Simulation summary

We ran r2SCAN+rVV10 with HSE06 band edges on the aluminum vacancy (V_Al) in orthorhombic calcium aluminum antimonide (Ca5Al2Sb6) (Pbam, no. 55) (in the growth that favours it most) and found that its formation energy with Fermi level at valence band top (charge +1) is 0.51 eV, its formation energy with Fermi level at valence band top (charge 0) is 1.07 eV and its formation energy with Fermi level at valence band top (charge -1) is 1.69 eV. We ran r2SCAN+rVV10 on orthorhombic Cd3TeS2(132) surface (Fdd2, no. 43) (top layer Cd3TeS2, then Cd3TeS2, from the bulk band edges) and found that its electron affinity is 4.67 eV. When a (100)-oriented surface of monoclinic tin ruthenium telluride (SnRuTe) (P2_1/c, no. 14) (top layer Te, then Ru) is calculated with r2SCAN, the tensile surface stress averaged over directions is 1.2 N/m. When a small hole polaron in cubic yttrium scandium oxide (Y3ScO6) (Ia-3, no. 206) is calculated with r2SCAN, the trapping energy is 0.50 eV, the level above valence band is 1.46 eV and the distortion energy is 0.96 eV.